Simulation summary

formula  symmetry  functional  valence-band spin splitting [meV]  valence-band spin-splitting coefficient α [eV Å]  conduction-band spin splitting Δc [meV]  k-linear conduction-band spin-splitting coefficient [eV Å]
Ag1 Cl8 Na2 Sb1  P2/m  r2SCAN + SOC  0.00  0.00  0.00  0.00
Ag3SbI2F6  C2/m  r2SCAN + SOC  0.00  0.00  0.00  0.00
Cs2RaNb2O7  C2/m  r2SCAN + SOC  0.00  0.00  0.00  0.00
C8H6O4  P21/c  r2SCAN + SOC  0.00  0.00  0.00  0.00